Simulation summary

At the DFT-LDA level, Zr6TiN6H2 (R-3m) shows a repulsion by spin fluctuations μₛ of 0.07.